Simulation summary

Crystal & Symmetry & Case & Method & Remark & Result \\
\hline
GeInSbTe$_4$ & - & two-dimensional crystal, on the lattice of GeBiSbTe4 & DFT-LDA & doubtful & ionisation energy 5.5 eV \\
Al$_{5}$P$_{3}$As$_{2}$ & R3m, no. 160 & -1% [0001] uniaxial strain & GGA-PBE & without LO-TO splitting & ω$_{max}$(Γ) 451 1/cm \\